Calculated properties

We ran r2SCAN on an atomically thin sheet of ZrSnS2Se2 (biaxial in-plane strain ε = +1%) (remark: doubtful) and found that its ionization energy is 6.51 eV.
We ran PBEsol on an atomically thin sheet of SnMgSSe (biaxial in-plane strain ε = +2.25%) (remark: doubtful) and found that its ionization energy is 5.73 eV.
When an atomically thin sheet of HfS2 is calculated with r2SCAN, the ionization energy is 6.73 eV.
When a sheet of C3NH5Cl is calculated with HSE06, the ionization energy is 7.54 eV.
When an atomically thin sheet of Hg6TeS3Se2 (biaxial in-plane strain ε = +0.8%) is calculated with HSE06@PBE (remark: doubtful), the ionization energy is 5.72 eV.
We ran LAK on a sheet of Sn2SeTe (-1% biaxial strain in its plane) (remark: doubtful: it relaxed to a cell whose proportions differ from the given one's by over 8%) and found that its ionization energy is 4.59 eV.
When an atomically thin sheet of InSbSnTe4 is calculated with vdW-DF (remark: doubtful), the ionization energy is 4.70 eV.
We ran LDA on a sheet of ScGeBiTe4 (remark: doubtful) and found that its ionization energy is 5.95 eV.
We ran PBEsol+D3 on an atomically thin sheet of ordered Sn0.5Ge0.5S2 and found that its ionization energy is 6.49 eV.
When an atomically thin sheet of CrOCl (uniaxial ΔL/L0 = -1% along the in-plane direction orthogonal to a shortest lattice vector) is calculated with PBEsol+U, the ionization energy is 6.80 eV.
When an atomically thin sheet of WMoS3Se (uniaxially strained in-plane by +2%, normal to a shortest lattice vector, remaining dimensions unchanged) is calculated with HSE06 (remark: doubtful), the ionization energy is 6.30 eV.
When an atomically thin sheet of ZrSnSSe3 is calculated with HSE06, the ionization energy is 6.49 eV.
When an atomically thin sheet of SnGeBi4Se8 is calculated with r²SCAN+rVV10 (remark: doubtful), the ionization energy is 5.80 eV.
When an atomically thin sheet of ZnCl2 (biaxial in-plane strain ε = +0.75%) is calculated with LDA, the ionization energy is 7.88 eV.
We ran HSEsol on an atomically thin sheet of ordered PbS0.5Se0.5 (biaxial in-plane strain ε = +0.8%) (remark: doubtful) and found that its ionization energy is 4.77 eV.
We ran HSE06 on an atomically thin sheet of ScAlCl6 (biaxial in-plane strain ε = +3%) and found that its ionization energy is 9.11 eV.